Calculated properties

a shorted capacitor of tetragonal (P4mm) PbZr0.5Ti0.5O3 (001) between Ru(0001) electrodes (11 cation planes thick, ending in (Zr,Ti)O2, ordered alloy, hcp Ru strained to fit the film, abrupt single-domain model) was studied in LDA on r²SCAN+rVV10 geometries (remark: the same calculation in HSE06 missed its lab check), where its electron barrier (interface that the polarization points away from) equals 0.68 eV, its electron barrier (interface that the polarization points toward) equals 0.42 eV, its hole barrier (interface that the polarization points away from) equals 1.67 eV and its hole barrier (interface that the polarization points toward) equals 1.93 eV.
Within RPBE on r²SCAN+rVV10 geometries, a shorted capacitor of polar (Pca21) ZrO2 (001) between Hf(0001) electrodes (8 cation planes thick, hcp Hf strained to fit the film, abrupt single-domain model, polarization counted from cubic fluorite) (remark: the same calculation in HSE06 missed its lab check) is found to have an electron barrier (interface that the polarization points away from) of 0.60 eV, an electron barrier (interface that the polarization points toward) of 0.44 eV, a hole barrier (interface that the polarization points away from) of 3.33 eV and a hole barrier (interface that the polarization points toward) of 3.48 eV.